First-principles data

## Nb2RhS6, sheet
HSE06 results
work function: 6.30 eV